Na diffusion by exchange with a vacancy in Al3Ti (I4/mmm, #139) (substitutional on the Al site, paired with an Al vacancy, chemical potentials limited by the elemental phases or spontaneous vacancy formation, competing compounds neglected) was studied in RPBE on r²SCAN geometries (remark: the same calculation in r2SCAN missed its lab check; an upper bound; diffusion in real samples may be far faster), where its diffusion activation energy at the equilibrium vacancy concentration under Ti-rich conditions equals 2.71 eV and its diffusion activation energy at the equilibrium vacancy concentration under Al-rich conditions equals 3.22 eV.